First-principles data

Calculations on p-type transport in IrBi2 (space group P21/c, No. 14) with HSE06 + SOC yield a highest power factor over relaxation time (with a coefficient of at least 100 microvolt per K, 300 K) of 15 ×10¹⁰ W/(m K² s).